DFT results

Task: estimate the SevenNet-0 (machine-learned potential) result for NiZn7 in Fm-3m, No. 225.
Answer: longitudinal wave speed cL in a polycrystal 3.811 km s⁻¹, transverse sound velocity vt of the polycrystalline aggregate 1.097 km s⁻¹ and Debye temperature ΘD from the average sound velocity 154.9 K

Task: estimate the PET-OMat-S+D3(BJ) (machine-learned potential) result for KVN2 in Fd-3m.
Answer: longitudinal wave speed cL in a polycrystal 7.277 km s⁻¹, transverse sound velocity vt of the polycrystalline aggregate 3.263 km s⁻¹ and Debye temperature ΘD from the average sound velocity 421.9 K

Task: estimate the WC result for RbNa2Bi in Fm-3m, No. 225.
Answer: longitudinal wave speed cL in a polycrystal 2.701 km s⁻¹, transverse sound velocity vt of the polycrystalline aggregate 1.617 km s⁻¹ and Debye temperature ΘD from the average sound velocity 167.6 K

Task: estimate the PET-MAD-S 1.6 (machine-learned potential) result for LiScRhPt in F-43m, No. 216 (fixed MgScRhPt cell).
Answer: longitudinal wave speed cL in a polycrystal 3.832 km s⁻¹, transverse sound velocity vt of the polycrystalline aggregate 1.964 km s⁻¹ and Debye temperature ΘD from the average sound velocity 260.2 K

Q: What does SevenNet-0 (machine-learned potential) give for Zn6TiO8 in Fm-3m, No. 225?
A: The longitudinal wave speed cL in a polycrystal is 5.704 km s⁻¹, the transverse sound velocity vt of the polycrystalline aggregate is 2.474 km s⁻¹ and the Debye temperature ΘD from the average sound velocity is 376.3 K.

Task: estimate the PBEsol result for NiAu2 in C2/m, No. 12.
Answer: longitudinal wave speed cL in a polycrystal 3.759 km s⁻¹, transverse sound velocity vt of the polycrystalline aggregate 1.550 km s⁻¹ and Debye temperature ΘD from the average sound velocity 212.7 K

Q: What does MACE-MPA-0 (machine-learned potential) give for Gd3SnN in Pm-3m?
A: The longitudinal wave speed cL in a polycrystal is 4.201 km s⁻¹, the transverse sound velocity vt of the polycrystalline aggregate is 2.395 km s⁻¹ and the Debye temperature ΘD from the average sound velocity is 278.5 K.

Task: estimate the MACE-MPA-0 (machine-learned potential) result for BaPbTaNbO6 in F-43m, No. 216.
Answer: longitudinal wave speed cL in a polycrystal 5.385 km s⁻¹, transverse sound velocity vt of the polycrystalline aggregate 2.640 km s⁻¹ and Debye temperature ΘD from the average sound velocity 365.4 K

Task: estimate the PET-MAD-S 1.6+D3(BJ) (machine-learned potential) result for In3AlP2Sb2 in C2, No. 5.
Answer: longitudinal wave speed cL in a polycrystal 4.275 km s⁻¹, transverse sound velocity vt of the polycrystalline aggregate 2.275 km s⁻¹ and Debye temperature ΘD from the average sound velocity 248.6 K

Task: estimate the PBEsol result for MoAu5 in Cmmm, No. 65 (remark: not the ground state).
Answer: longitudinal wave speed cL in a polycrystal 3.524 km s⁻¹, transverse sound velocity vt of the polycrystalline aggregate 1.386 km s⁻¹ and Debye temperature ΘD from the average sound velocity 182.4 K

Q: What does vdW-DF3-opt1 give for TaPd in R-3m, No. 166?
A: The longitudinal wave speed cL in a polycrystal is 4.564 km s⁻¹, the transverse sound velocity vt of the polycrystalline aggregate is 2.206 km s⁻¹ and the Debye temperature ΘD from the average sound velocity is 291.9 K.

Task: estimate the MACE-MPA-0 (machine-learned potential) result for DyHgPb in F-43m, No. 216.
Answer: longitudinal wave speed cL in a polycrystal 2.218 km s⁻¹, transverse sound velocity vt of the polycrystalline aggregate 0.803 km s⁻¹ and Debye temperature ΘD from the average sound velocity 87.78 K